Calculated properties

r2SCAN+U gives Li<sub>4</sub>VB<sub>2</sub>O<sub>6</sub> (Pnnm) a NN B–O separation of 1.36 Å, a NN Li–O separation of 1.86 Å and a NN V–O separation of 2.19 Å.
r2SCAN meta-GGA predicts that AuMgO<sub>2</sub> (Cmmm) has a L* of 55, a CIE 1976 a* coordinate of 0.00, a b* value of -3 and a C*<sub>ab</sub> of 3.
r2SCAN+rVV10 gives C<sub>11</sub>H<sub>17</sub>Cl<sub>3</sub>O<sub>4</sub> (P2<sub>1</sub>) an average net Bader charge per C atom of 0.31 e, an average net Bader charge per H atom of 0.11 e, an average net Bader charge per O atom of -1.20 e and an average net Bader charge per Cl atom of -0.18 e.
r2SCAN meta-GGA gives LaGa(PO4)2 (P-3) an elastic constant C<sub>11</sub> of 132 GPa, an elastic constant C<sub>12</sub> of 9.5 GPa, an elastic constant C<sub>13</sub> of 59.7 GPa, an elastic constant C<sub>33</sub> of 196 GPa, an elastic constant C<sub>44</sub> of 65.4 GPa and an elastic constant C<sub>14</sub> of 9.6 GPa.